Calculated properties

DFT-PBE gives ordered AlAs₀.₅Sb₀.₅ (P4̄m2) a volume per atom of 26.9 Å³/atom.